Computed values

| crystal | system | theory | remark | electron affinity [eV] |
|---|---|---|---|---|
| ordered MoS1.5Se0.5 | two-dimensional (2D) nanosheet, +0.5% equibiaxial in-plane strain | PBEsol | doubtful | 3.91 |